Relaxed structures from a DFT study of W at the Σ27 (115)[1-10] symmetric tilt grain boundary in fcc Cu

They can include metastable forms and reference structures, such as a clean host or a free molecule. Learned potentials proposed many of the starting structures, and made any amorphous part.

A periodic cell (Cu215W), relaxed in r2SCAN with the first 30 atoms held:
216
Lattice="7.5851 0 0 0 13.1378 0 0 0 24.9664" pbc="T T T"
Cu 0 7.559 0.283
Cu 2.528 7.559 0.283
Cu 5.057 7.559 0.283
Cu 1.264 2.945 0.716
Cu 3.793 2.945 0.716
Cu 6.321 2.945 0.716
Cu 1.264 5.498 1.005
Cu 3.793 5.498 1.005
Cu 6.321 5.498 1.005
Cu 0 10.713 0.956
Cu 2.528 10.713 0.956
Cu 5.057 10.713 0.956
Cu 1.264 12.79 1.396
Cu 3.793 12.79 1.396
Cu 6.321 12.79 1.396
Cu 1.264 6.221 23.57
Cu 3.793 6.221 23.57
Cu 6.321 6.221 23.57
Cu 0 4.144 24.01
Cu 2.528 4.144 24.01
Cu 5.057 4.144 24.01
Cu 1.264 12.067 23.961
Cu 3.793 12.067 23.961
Cu 6.321 12.067 23.961
Cu 1.264 9.514 24.25
Cu 3.793 9.514 24.25
Cu 6.321 9.514 24.25
Cu 0 0.99 24.683
Cu 2.528 0.99 24.683
Cu 5.057 0.99 24.683
Cu 1.262 8.718 2.035
Cu 3.789 8.717 2.034
Cu 6.316 8.718 2.035
Cu 0.003 1.589 2.288
Cu 2.532 1.589 2.286
Cu 5.061 1.589 2.287
Cu 2.526 4.087 2.633
Cu 5.054 4.086 2.633
Cu 7.583 4.088 2.632
Cu 2.521 6.681 3.006
Cu 5.049 6.683 3.006
Cu 7.578 6.68 3.006
Cu 1.26 10.969 3.087
Cu 3.789 10.968 3.079
Cu 6.319 10.97 3.088
Cu 1.269 0.127 3.817
Cu 3.797 0.125 3.814
Cu 6.326 0.127 3.817
Cu 1.262 2.54 4.234
Cu 3.79 2.537 4.231
Cu 6.319 2.54 4.235
Cu 2.526 9.143 4.179
Cu 5.045 9.143 4.178
Cu 7.579 9.135 4.172
Cu 1.256 4.979 4.597
Cu 3.784 4.979 4.596
Cu 6.312 4.979 4.597
Cu 1.254 7.337 5.242
Cu 3.779 7.336 5.245
Cu 6.306 7.338 5.242
Cu 2.528 11.617 5.155
Cu 5.051 11.617 5.156
Cu 7.583 11.617 5.16
Cu 2.527 0.897 5.811
Cu 5.054 0.896 5.81
Cu 7.583 0.898 5.809
Cu 2.522 3.286 6.233
Cu 5.043 3.285 6.234
Cu 7.575 3.286 6.232
Cu 1.254 9.855 6.249
Cu 6.312 9.853 6.248
Cu 3.783 9.863 6.262
Cu 2.514 5.671 6.665
Cu 5.04 5.669 6.665
Cu 7.569 5.67 6.661
Cu 1.26 12.364 7.241
Cu 3.785 12.361 7.241
Cu 6.31 12.361 7.241
Cu 2.511 8.09 7.331
Cu 5.041 8.089 7.33
Cu 7.569 8.083 7.327
Cu 1.26 1.595 7.877
Cu 3.785 1.581 7.878
Cu 6.309 1.594 7.875
Cu 1.248 4.033 8.235
Cu 3.775 4.017 8.239
Cu 6.306 4.032 8.236
Cu 2.515 10.565 8.342
Cu 5.044 10.563 8.339
Cu 7.573 10.554 8.336
Cu 1.244 6.436 8.662
Cu 3.772 6.435 8.662
Cu 6.299 6.436 8.663
Cu 1.246 8.713 9.417
Cu 3.775 8.723 9.415
Cu 6.303 8.714 9.417
Cu 2.541 13.01 9.504
Cu 5.03 13.007 9.499
W 7.58 13.015 9.51
Cu 2.516 2.479 9.848
Cu 5.041 2.478 9.846
Cu 7.57 2.509 9.851
Cu 2.505 4.968 10.182
Cu 5.034 4.968 10.182
Cu 7.562 4.989 10.188
Cu 1.255 10.929 10.507
Cu 6.3 10.933 10.502
Cu 3.778 10.954 10.492
Cu 1.25 6.895 11.098
Cu 3.773 6.884 11.094
Cu 6.295 6.896 11.098
Cu 1.254 1.123 11.51
Cu 3.78 1.103 11.496
Cu 6.303 1.117 11.51
Cu 2.515 8.949 11.566
Cu 7.566 8.946 11.564
Cu 5.031 8.951 11.563
Cu 3.771 3.634 11.764
Cu 6.299 3.649 11.772
Cu 1.241 3.651 11.773
Cu 2.511 12.184 12.201
Cu 5.042 12.182 12.203
Cu 7.568 12.188 12.198
Cu 2.513 5.578 12.786
Cu 5.035 5.577 12.787
Cu 7.566 5.583 12.786
Cu 1.241 10.206 13.196
Cu 3.771 10.219 13.187
Cu 6.302 10.206 13.195
Cu 2.508 2.478 13.467
Cu 5.034 2.479 13.468
Cu 7.564 2.48 13.47
Cu 1.251 7.639 13.507
Cu 3.779 7.636 13.509
Cu 6.305 7.639 13.508
Cu 1.245 0.388 13.891
Cu 3.774 0.389 13.882
Cu 6.303 0.388 13.892
Cu 1.247 4.458 14.556
Cu 3.775 4.46 14.564
Cu 6.304 4.457 14.556
Cu 2.503 11.575 14.76
Cu 5.034 11.575 14.76
Cu 7.561 11.571 14.764
Cu 2.517 9.077 15.116
Cu 5.039 9.078 15.116
Cu 7.57 9.073 15.118
Cu 2.515 6.492 15.51
Cu 5.048 6.492 15.513
Cu 7.574 6.491 15.508
Cu 1.246 2.189 15.59
Cu 3.773 2.19 15.596
Cu 6.3 2.189 15.591
Cu 1.237 13.026 16.303
Cu 3.767 13.028 16.303
Cu 6.296 13.027 16.303
Cu 2.512 4.013 16.687
Cu 5.045 4.013 16.686
Cu 7.571 4.014 16.683
Cu 1.248 10.62 16.717
Cu 3.775 10.623 16.714
Cu 6.303 10.62 16.718
Cu 1.256 8.189 17.09
Cu 3.784 8.188 17.091
Cu 6.312 8.189 17.09
Cu 2.509 1.522 17.662
Cu 5.039 1.523 17.662
Cu 7.567 1.524 17.66
Cu 1.257 5.828 17.729
Cu 3.786 5.826 17.725
Cu 6.316 5.828 17.728
Cu 2.51 12.249 18.301
Cu 5.04 12.249 18.301
Cu 7.567 12.25 18.3
Cu 1.253 3.288 18.744
Cu 3.782 3.288 18.741
Cu 6.313 3.288 18.744
Cu 2.521 9.867 18.725
Cu 5.046 9.867 18.725
Cu 7.576 9.867 18.724
Cu 2.527 7.483 19.154
Cu 5.055 7.483 19.154
Cu 7.584 7.484 19.155
Cu 1.25 0.768 19.74
Cu 3.779 0.767 19.736
Cu 6.308 0.767 19.74
Cu 2.526 5.065 19.8
Cu 5.055 5.065 19.8
Cu 7.583 5.065 19.802
Cu 1.254 11.547 20.365
Cu 3.783 11.548 20.365
Cu 6.312 11.547 20.366
Cu 1.263 9.113 20.729
Cu 3.791 9.112 20.732
Cu 6.318 9.113 20.729
Cu 2.523 2.572 20.801
Cu 5.05 2.572 20.801
Cu 7.579 2.571 20.805
Cu 1.27 6.703 21.149
Cu 3.799 6.703 21.149
Cu 6.327 6.702 21.149
Cu 1.264 4.407 21.877
Cu 3.791 4.408 21.877
Cu 6.319 4.406 21.877
Cu 2.522 0.108 21.966
Cu 5.05 0.108 21.967
Cu 7.578 0.108 21.969
Cu 2.526 10.658 22.332
Cu 5.054 10.657 22.332
Cu 7.582 10.655 22.332
Cu 0.004 8.16 22.677
Cu 2.532 8.161 22.679
Cu 5.062 8.161 22.679
Cu 1.263 2.15 22.936
Cu 3.79 2.151 22.934
Cu 6.319 2.15 22.936

A periodic cell (Cu215W), relaxed in r2SCAN with the first 30 atoms held:
216
Lattice="7.5851 0 0 0 13.1378 0 0 0 24.9664" pbc="T T T"
Cu 0 7.559 0.283
Cu 2.528 7.559 0.283
Cu 5.057 7.559 0.283
Cu 1.264 2.945 0.716
Cu 3.793 2.945 0.716
Cu 6.321 2.945 0.716
Cu 1.264 5.498 1.005
Cu 3.793 5.498 1.005
Cu 6.321 5.498 1.005
Cu 0 10.713 0.956
Cu 2.528 10.713 0.956
Cu 5.057 10.713 0.956
Cu 1.264 12.79 1.396
Cu 3.793 12.79 1.396
Cu 6.321 12.79 1.396
Cu 1.264 6.221 23.57
Cu 3.793 6.221 23.57
Cu 6.321 6.221 23.57
Cu 0 4.144 24.01
Cu 2.528 4.144 24.01
Cu 5.057 4.144 24.01
Cu 1.264 12.067 23.961
Cu 3.793 12.067 23.961
Cu 6.321 12.067 23.961
Cu 1.264 9.514 24.25
Cu 3.793 9.514 24.25
Cu 6.321 9.514 24.25
Cu 0 0.99 24.683
Cu 2.528 0.99 24.683
Cu 5.057 0.99 24.683
Cu 1.261 8.723 2.026
Cu 3.791 8.722 2.024
Cu 6.318 8.723 2.023
Cu 0.004 1.596 2.287
Cu 2.531 1.596 2.287
Cu 5.06 1.596 2.284
Cu 2.526 4.096 2.634
Cu 5.055 4.098 2.634
Cu 7.584 4.097 2.635
Cu 2.522 6.687 2.999
Cu 5.051 6.684 3.004
Cu 7.578 6.686 3.002
Cu 1.263 10.98 3.084
Cu 3.79 10.976 3.084
Cu 6.322 10.976 3.084
Cu 1.267 0.139 3.811
Cu 3.794 0.139 3.809
Cu 6.325 0.14 3.809
Cu 1.262 2.559 4.232
Cu 3.791 2.557 4.229
Cu 6.32 2.558 4.229
Cu 2.522 9.144 4.154
Cu 5.051 9.139 4.153
Cu 7.579 9.143 4.154
Cu 1.257 4.994 4.605
Cu 3.784 4.993 4.604
Cu 6.314 4.993 4.606
Cu 5.054 11.633 5.141
Cu 1.253 7.349 5.239
Cu 3.778 7.351 5.236
Cu 6.311 7.353 5.237
Cu 2.525 11.638 5.152
Cu 7.583 11.638 5.153
Cu 2.524 0.93 5.795
Cu 5.054 0.927 5.79
Cu 7.583 0.93 5.796
Cu 2.518 3.319 6.239
Cu 5.047 3.32 6.231
Cu 7.577 3.319 6.24
Cu 1.255 9.859 6.208
Cu 3.787 9.863 6.213
Cu 6.308 9.863 6.213
Cu 2.512 5.7 6.678
Cu 5.041 5.708 6.669
Cu 7.571 5.701 6.678
Cu 1.257 12.405 7.211
Cu 3.789 12.404 7.2
Cu 6.31 12.403 7.201
Cu 2.512 8.112 7.32
Cu 5.04 8.111 7.321
Cu 7.569 8.113 7.32
Cu 3.785 1.647 7.84
Cu 6.306 1.646 7.84
Cu 1.254 1.644 7.852
Cu 3.784 4.081 8.245
Cu 6.295 4.081 8.245
Cu 1.247 4.079 8.253
Cu 2.515 10.598 8.265
Cu 5.043 10.6 8.276
Cu 7.572 10.598 8.265
Cu 1.241 6.492 8.683
Cu 3.772 6.483 8.683
Cu 6.298 6.482 8.681
Cu 1.246 8.802 9.397
Cu 3.769 8.788 9.391
Cu 6.307 8.787 9.391
Cu 2.53 13.088 9.386
Cu 5.044 13.064 9.388
Cu 7.557 13.082 9.39
Cu 2.529 2.525 9.825
Cu 5.04 2.493 9.833
Cu 7.55 2.524 9.824
Cu 2.509 5.03 10.213
Cu 5.034 5.007 10.215
Cu 7.559 5.029 10.213
Cu 1.249 11.116 10.388
Cu 3.773 11.069 10.392
Cu 6.307 11.067 10.393
Cu 1.248 6.985 11.104
Cu 3.779 6.984 11.103
Cu 6.302 6.984 11.102
Cu 3.797 0.99 11.428
Cu 6.285 0.989 11.428
W 1.249 1.012 11.467
Cu 2.507 9.093 11.511
Cu 5.038 9.09 11.506
Cu 7.567 9.09 11.512
Cu 1.24 3.635 11.753
Cu 3.769 3.6 11.76
Cu 6.299 3.598 11.758
Cu 5.038 12.053 12.239
Cu 2.522 12.034 12.269
Cu 7.556 12.037 12.268
Cu 2.515 5.587 12.748
Cu 5.043 5.566 12.736
Cu 7.569 5.589 12.748
Cu 1.243 10.123 13.287
Cu 3.779 10.116 13.287
Cu 6.292 10.119 13.284
Cu 2.497 2.401 13.426
Cu 5.034 2.396 13.422
Cu 7.572 2.397 13.426
Cu 1.252 7.615 13.518
Cu 3.787 7.608 13.52
Cu 6.301 7.61 13.52
Cu 1.244 0.304 13.933
Cu 3.772 0.324 13.865
Cu 6.301 0.323 13.867
Cu 1.248 4.41 14.495
Cu 3.78 4.41 14.495
Cu 6.303 4.41 14.496
Cu 2.509 11.515 14.82
Cu 5.034 11.534 14.801
Cu 7.561 11.517 14.819
Cu 2.517 9.012 15.168
Cu 5.043 9.012 15.178
Cu 7.568 9.013 15.167
Cu 2.518 6.436 15.506
Cu 5.046 6.437 15.519
Cu 7.573 6.436 15.504
Cu 1.244 2.149 15.573
Cu 3.776 2.156 15.557
Cu 6.296 2.156 15.558
Cu 1.241 12.99 16.34
Cu 3.77 13.006 16.305
Cu 6.297 13.005 16.306
Cu 2.516 3.988 16.634
Cu 5.043 3.992 16.646
Cu 7.57 3.989 16.634
Cu 1.249 10.576 16.751
Cu 3.782 10.586 16.751
Cu 6.302 10.587 16.751
Cu 1.255 8.138 17.117
Cu 3.78 8.144 17.125
Cu 6.316 8.144 17.125
Cu 2.513 1.51 17.646
Cu 5.039 1.512 17.648
Cu 7.564 1.51 17.647
Cu 1.258 5.78 17.736
Cu 3.784 5.783 17.737
Cu 6.316 5.784 17.738
Cu 2.518 12.227 18.315
Cu 5.04 12.233 18.309
Cu 7.564 12.227 18.316
Cu 1.254 3.282 18.716
Cu 3.782 3.282 18.717
Cu 6.311 3.282 18.718
Cu 2.521 9.839 18.745
Cu 5.049 9.844 18.747
Cu 7.578 9.84 18.746
Cu 0.001 7.452 19.171
Cu 2.524 7.452 19.172
Cu 5.055 7.453 19.169
Cu 1.251 0.758 19.728
Cu 3.779 0.76 19.729
Cu 6.308 0.759 19.728
Cu 2.527 5.039 19.814
Cu 5.054 5.042 19.816
Cu 7.583 5.04 19.813
Cu 1.256 11.534 20.371
Cu 3.786 11.538 20.376
Cu 6.312 11.538 20.375
Cu 1.263 9.097 20.744
Cu 3.792 9.099 20.742
Cu 6.319 9.099 20.743
Cu 2.522 2.565 20.79
Cu 5.051 2.566 20.789
Cu 7.58 2.565 20.789
Cu 1.27 6.685 21.161
Cu 3.797 6.687 21.158
Cu 6.327 6.688 21.158
Cu 1.263 4.393 21.884
Cu 3.792 4.394 21.885
Cu 6.321 4.394 21.884
Cu 2.521 0.102 21.962
Cu 5.05 0.105 21.957
Cu 7.579 0.102 21.962
Cu 2.526 10.652 22.337
Cu 5.054 10.651 22.34
Cu 7.582 10.651 22.336
Cu 0.004 8.155 22.684
Cu 2.533 8.155 22.684
Cu 5.061 8.155 22.683
Cu 1.262 2.142 22.929
Cu 3.791 2.143 22.93
Cu 6.319 2.142 22.929

A periodic cell (Cu215W), relaxed in r2SCAN with the first 30 atoms held:
216
Lattice="7.5851 0 0 0 13.1378 0 0 0 24.9664" pbc="T T T"
Cu 0 7.559 0.283
Cu 2.528 7.559 0.283
Cu 5.057 7.559 0.283
Cu 1.264 2.945 0.716
Cu 3.793 2.945 0.716
Cu 6.321 2.945 0.716
Cu 1.264 5.498 1.005
Cu 3.793 5.498 1.005
Cu 6.321 5.498 1.005
Cu 0 10.713 0.956
Cu 2.528 10.713 0.956
Cu 5.057 10.713 0.956
Cu 1.264 12.79 1.396
Cu 3.793 12.79 1.396
Cu 6.321 12.79 1.396
Cu 1.264 6.221 23.57
Cu 3.793 6.221 23.57
Cu 6.321 6.221 23.57
Cu 0 4.144 24.01
Cu 2.528 4.144 24.01
Cu 5.057 4.144 24.01
Cu 1.264 12.067 23.961
Cu 3.793 12.067 23.961
Cu 6.321 12.067 23.961
Cu 1.264 9.514 24.25
Cu 3.793 9.514 24.25
Cu 6.321 9.514 24.25
Cu 0 0.99 24.683
Cu 2.528 0.99 24.683
Cu 5.057 0.99 24.683
Cu 1.261 8.719 2.031
Cu 3.787 8.72 2.027
Cu 6.321 8.719 2.028
Cu 0.003 1.588 2.287
Cu 2.531 1.588 2.286
Cu 5.06 1.59 2.285
Cu 2.525 4.087 2.631
Cu 5.055 4.086 2.632
Cu 7.583 4.087 2.631
Cu 2.522 6.679 3.002
Cu 5.049 6.679 2.997
Cu 7.577 6.678 3.002
Cu 1.263 10.97 3.087
Cu 3.791 10.972 3.088
Cu 6.319 10.972 3.088
Cu 1.267 0.126 3.815
Cu 3.796 0.129 3.815
Cu 6.324 0.129 3.815
Cu 5.05 9.132 4.149
Cu 1.261 2.54 4.229
Cu 3.789 2.541 4.231
Cu 6.318 2.541 4.232
Cu 2.521 9.136 4.166
Cu 7.579 9.137 4.166
Cu 1.257 4.974 4.601
Cu 3.784 4.981 4.595
Cu 6.313 4.981 4.596
Cu 1.251 7.33 5.231
Cu 3.784 7.339 5.237
Cu 6.303 7.339 5.235
Cu 2.526 11.623 5.164
Cu 5.054 11.626 5.162
Cu 7.583 11.624 5.165
Cu 2.52 0.901 5.809
Cu 5.051 0.904 5.807
Cu 7.584 0.9 5.81
Cu 2.517 3.287 6.234
Cu 5.046 3.299 6.226
Cu 7.575 3.287 6.234
Cu 1.254 9.845 6.226
Cu 3.79 9.845 6.221
Cu 6.303 9.846 6.221
Cu 2.517 5.671 6.664
Cu 5.041 5.679 6.666
Cu 7.564 5.671 6.663
Cu 3.789 12.377 7.235
Cu 6.31 12.376 7.233
Cu 2.514 8.08 7.313
Cu 5.04 8.094 7.333
Cu 7.566 8.079 7.313
Cu 1.257 12.368 7.25
Cu 1.25 1.598 7.871
Cu 3.786 1.611 7.859
Cu 6.301 1.612 7.857
Cu 1.246 4.024 8.239
Cu 3.776 4.039 8.237
Cu 6.301 4.039 8.238
Cu 7.558 10.549 8.287
Cu 2.528 10.551 8.289
Cu 5.043 10.572 8.311
Cu 1.242 6.424 8.654
Cu 3.769 6.451 8.672
Cu 6.3 6.451 8.672
Cu 1.247 8.709 9.393
Cu 3.775 8.743 9.417
Cu 6.303 8.744 9.415
Cu 2.54 13.055 9.442
Cu 7.548 13.055 9.439
Cu 5.045 13.048 9.468
Cu 2.515 2.483 9.837
Cu 5.038 2.475 9.836
Cu 7.564 2.484 9.837
Cu 2.504 4.977 10.188
Cu 5.034 4.975 10.184
Cu 7.562 4.979 10.189
W 1.249 11.031 10.491
Cu 3.795 11.014 10.47
Cu 6.288 11.015 10.468
Cu 1.246 6.9 11.09
Cu 3.78 6.903 11.098
Cu 6.295 6.903 11.1
Cu 1.247 1.026 11.446
Cu 3.778 1.092 11.495
Cu 6.304 1.092 11.495
Cu 5.037 8.984 11.546
Cu 2.509 8.962 11.562
Cu 7.567 8.965 11.556
Cu 1.24 3.596 11.745
Cu 3.767 3.617 11.749
Cu 6.299 3.617 11.749
Cu 5.041 12.177 12.24
Cu 2.555 12.188 12.286
Cu 7.526 12.185 12.29
Cu 5.039 5.55 12.768
Cu 2.508 5.564 12.765
Cu 7.571 5.565 12.763
Cu 1.241 10.216 13.201
Cu 3.774 10.189 13.215
Cu 6.298 10.187 13.215
Cu 2.507 2.486 13.467
Cu 5.035 2.488 13.465
Cu 7.563 2.487 13.468
Cu 1.253 7.631 13.506
Cu 3.784 7.618 13.51
Cu 6.305 7.619 13.507
Cu 1.249 0.405 13.899
Cu 3.792 0.413 13.919
Cu 6.29 0.415 13.921
Cu 1.247 4.468 14.558
Cu 3.775 4.47 14.558
Cu 6.306 4.471 14.559
Cu 2.507 11.577 14.785
Cu 5.035 11.579 14.77
Cu 7.561 11.576 14.788
Cu 2.512 9.069 15.124
Cu 5.043 9.07 15.118
Cu 7.573 9.068 15.125
Cu 2.517 6.496 15.517
Cu 5.047 6.492 15.523
Cu 7.576 6.497 15.518
Cu 1.244 2.2 15.597
Cu 3.775 2.206 15.603
Cu 6.298 2.208 15.603
Cu 1.24 13.036 16.315
Cu 3.769 13.035 16.315
Cu 6.295 13.035 16.317
Cu 2.516 4.024 16.687
Cu 5.043 4.028 16.692
Cu 7.572 4.024 16.687
Cu 1.248 10.622 16.723
Cu 3.779 10.622 16.722
Cu 6.302 10.622 16.722
Cu 1.255 8.192 17.1
Cu 3.786 8.192 17.098
Cu 6.311 8.192 17.099
Cu 2.511 1.531 17.67
Cu 5.039 1.528 17.669
Cu 7.568 1.531 17.669
Cu 1.259 5.833 17.732
Cu 3.786 5.833 17.737
Cu 6.317 5.833 17.737
Cu 2.513 12.254 18.308
Cu 5.04 12.25 18.308
Cu 7.568 12.254 18.308
Cu 1.255 3.298 18.742
Cu 3.785 3.294 18.745
Cu 6.311 3.295 18.745
Cu 2.52 9.871 18.728
Cu 5.048 9.869 18.73
Cu 7.575 9.872 18.729
Cu 2.528 7.488 19.16
Cu 5.055 7.486 19.163
Cu 7.584 7.489 19.159
Cu 1.251 0.772 19.743
Cu 3.781 0.77 19.744
Cu 6.307 0.769 19.744
Cu -0.001 5.068 19.804
Cu 2.528 5.068 19.805
Cu 5.056 5.069 19.808
Cu 1.255 11.551 20.369
Cu 3.785 11.55 20.372
Cu 6.311 11.55 20.372
Cu 1.262 9.117 20.734
Cu 3.79 9.116 20.733
Cu 6.32 9.116 20.734
Cu 2.522 2.576 20.802
Cu 5.051 2.574 20.806
Cu 7.58 2.576 20.802
Cu 1.27 6.704 21.15
Cu 3.798 6.705 21.153
Cu 6.329 6.705 21.153
Cu 1.264 4.408 21.879
Cu 3.791 4.409 21.879
Cu 6.322 4.409 21.88
Cu 2.521 0.11 21.967
Cu 5.051 0.111 21.976
Cu 7.579 0.11 21.968
Cu 2.525 10.658 22.334
Cu 5.054 10.656 22.337
Cu 7.582 10.658 22.335
Cu 0.005 8.161 22.68
Cu 2.532 8.161 22.68
Cu 5.061 8.161 22.68
Cu 1.262 2.15 22.934
Cu 3.789 2.152 22.937
Cu 6.32 2.152 22.937

A periodic cell (Cu215W), relaxed in r2SCAN with the first 30 atoms held:
216
Lattice="7.5851 0 0 0 13.1378 0 0 0 24.9664" pbc="T T T"
Cu 0 7.559 0.283
Cu 2.528 7.559 0.283
Cu 5.057 7.559 0.283
Cu 1.264 2.945 0.716
Cu 3.793 2.945 0.716
Cu 6.321 2.945 0.716
Cu 1.264 5.498 1.005
Cu 3.793 5.498 1.005
Cu 6.321 5.498 1.005
Cu 0 10.713 0.956
Cu 2.528 10.713 0.956
Cu 5.057 10.713 0.956
Cu 1.264 12.79 1.396
Cu 3.793 12.79 1.396
Cu 6.321 12.79 1.396
Cu 1.264 6.221 23.57
Cu 3.793 6.221 23.57
Cu 6.321 6.221 23.57
Cu 0 4.144 24.01
Cu 2.528 4.144 24.01
Cu 5.057 4.144 24.01
Cu 1.264 12.067 23.961
Cu 3.793 12.067 23.961
Cu 6.321 12.067 23.961
Cu 1.264 9.514 24.25
Cu 3.793 9.514 24.25
Cu 6.321 9.514 24.25
Cu 0 0.99 24.683
Cu 2.528 0.99 24.683
Cu 5.057 0.99 24.683
Cu 1.26 8.722 2.03
Cu 3.79 8.718 2.034
Cu 6.319 8.721 2.031
Cu 0.003 1.592 2.285
Cu 2.531 1.594 2.285
Cu 5.061 1.595 2.285
Cu 2.526 4.093 2.632
Cu 5.056 4.093 2.632
Cu 7.583 4.093 2.635
Cu 2.52 6.682 3.003
Cu 5.052 6.682 3.004
Cu 7.579 6.684 3.005
Cu 1.26 10.977 3.085
Cu 3.791 10.971 3.089
Cu 6.321 10.976 3.086
Cu 1.267 0.136 3.814
Cu 3.795 0.129 3.8
Cu 6.323 0.135 3.813
Cu 1.262 2.55 4.232
Cu 3.791 2.548 4.227
Cu 6.319 2.55 4.232
Cu 2.517 9.148 4.166
Cu 5.055 9.148 4.167
Cu 7.579 9.143 4.169
Cu 1.257 4.987 4.604
Cu 3.785 4.988 4.596
Cu 6.314 4.987 4.605
Cu 1.251 7.345 5.237
Cu 6.308 7.345 5.238
Cu 3.78 7.351 5.227
Cu 2.526 11.634 5.16
Cu 5.051 11.634 5.159
Cu 7.582 11.631 5.155
Cu 2.534 0.916 5.792
Cu 5.044 0.914 5.792
Cu 7.58 0.915 5.799
Cu 2.523 3.311 6.23
Cu 5.044 3.309 6.23
Cu 7.576 3.307 6.233
Cu 1.254 9.867 6.235
Cu 3.782 9.861 6.231
Cu 6.31 9.868 6.235
Cu 2.519 5.697 6.667
Cu 5.035 5.696 6.667
Cu 7.569 5.692 6.671
Cu 1.257 12.393 7.228
Cu 3.784 12.397 7.235
Cu 6.313 12.39 7.227
Cu 2.512 8.102 7.319
Cu 5.04 8.101 7.318
Cu 7.568 8.103 7.317
Cu 1.272 1.622 7.843
Cu 6.291 1.616 7.846
Cu 3.782 1.621 7.868
Cu 1.261 4.074 8.241
Cu 6.29 4.07 8.24
Cu 3.776 4.052 8.255
Cu 2.514 10.592 8.297
Cu 5.044 10.592 8.299
Cu 7.572 10.586 8.301
Cu 1.245 6.472 8.676
Cu 3.772 6.461 8.675
Cu 6.299 6.47 8.677
Cu 1.247 8.764 9.394
Cu 3.774 8.766 9.391
Cu 6.302 8.763 9.393
Cu 7.574 13.04 9.446
Cu 2.515 13.058 9.458
Cu 5.045 13.056 9.456
Cu 2.535 2.496 9.869
Cu 5.021 2.494 9.869
W 7.571 2.508 9.88
Cu 2.509 5.008 10.22
Cu 5.033 5.006 10.219
Cu 7.563 5.044 10.231
Cu 1.25 11.023 10.432
Cu 3.777 11.043 10.421
Cu 6.305 11.021 10.434
Cu 1.256 6.976 11.102
Cu 3.778 6.962 11.095
Cu 6.298 6.977 11.103
Cu 1.277 1.028 11.507
Cu 3.781 1.043 11.488
Cu 6.285 1.024 11.504
Cu 2.516 9.06 11.523
Cu 5.033 9.062 11.523
Cu 7.567 9.052 11.526
Cu 3.77 3.642 11.8
Cu 1.255 3.665 11.824
Cu 6.288 3.661 11.823
Cu 2.522 12.104 12.234
Cu 5.033 12.105 12.232
Cu 7.571 12.122 12.229
Cu 2.519 5.624 12.783
Cu 5.034 5.623 12.783
Cu 7.568 5.624 12.781
Cu 1.244 10.187 13.239
Cu 6.301 10.187 13.239
Cu 3.773 10.17 13.255
Cu 2.508 2.399 13.445
Cu 5.036 2.398 13.444
Cu 7.564 2.39 13.438
Cu 1.252 7.663 13.503
Cu 3.779 7.666 13.505
Cu 6.305 7.662 13.503
Cu 1.253 0.324 13.906
Cu 3.776 0.33 13.891
Cu 6.301 0.325 13.905
Cu 1.25 4.412 14.505
Cu 3.777 4.399 14.494
Cu 6.303 4.414 14.507
Cu 2.508 11.539 14.808
Cu 5.035 11.54 14.807
Cu 7.564 11.542 14.807
Cu 7.571 9.048 15.146
Cu 2.51 9.045 15.155
Cu 5.047 9.046 15.155
Cu 2.521 6.454 15.493
Cu 5.041 6.453 15.491
Cu 7.574 6.457 15.489
Cu 1.242 2.162 15.577
Cu 3.773 2.158 15.579
Cu 6.302 2.162 15.576
Cu 1.241 13.009 16.325
Cu 3.769 13.008 16.32
Cu 6.299 13.009 16.325
Cu 2.518 4.001 16.647
Cu 5.04 4 16.648
Cu 7.572 4.002 16.646
Cu 1.249 10.597 16.747
Cu 3.779 10.595 16.747
Cu 6.309 10.597 16.747
Cu 1.252 8.156 17.103
Cu 3.784 8.16 17.108
Cu 6.314 8.156 17.104
Cu 2.511 1.516 17.658
Cu 5.039 1.516 17.659
Cu 7.568 1.516 17.662
Cu 1.258 5.799 17.723
Cu 3.786 5.801 17.727
Cu 6.315 5.8 17.722
Cu 2.514 12.236 18.316
Cu 5.042 12.236 18.315
Cu 7.57 12.238 18.32
Cu 1.255 3.291 18.718
Cu 3.783 3.291 18.724
Cu 6.312 3.291 18.717
Cu 7.578 9.847 18.741
Cu 2.521 9.85 18.743
Cu 5.05 9.851 18.744
Cu 2.525 7.464 19.159
Cu 5.056 7.464 19.16
Cu 7.583 7.462 19.163
Cu 1.253 0.762 19.74
Cu 3.78 0.763 19.738
Cu 6.307 0.763 19.74
Cu 2.527 5.053 19.806
Cu 5.056 5.053 19.806
Cu 7.584 5.053 19.805
Cu 1.257 11.54 20.376
Cu 3.785 11.54 20.375
Cu 6.313 11.54 20.376
Cu 1.263 9.103 20.739
Cu 3.791 9.103 20.739
Cu 6.32 9.103 20.741
Cu 2.523 2.574 20.79
Cu 5.052 2.574 20.789
Cu 7.58 2.573 20.789
Cu 1.27 6.693 21.155
Cu 3.798 6.694 21.152
Cu 6.326 6.693 21.155
Cu 1.263 4.4 21.88
Cu 3.792 4.401 21.882
Cu 6.322 4.4 21.88
Cu 2.523 0.106 21.968
Cu 5.05 0.105 21.966
Cu 7.579 0.105 21.967
Cu 2.527 10.651 22.338
Cu 5.054 10.651 22.338
Cu 7.583 10.652 22.338
Cu 0.004 8.157 22.683
Cu 2.533 8.156 22.682
Cu 5.061 8.156 22.682
Cu 1.262 2.146 22.93
Cu 3.791 2.145 22.927
Cu 6.319 2.147 22.929
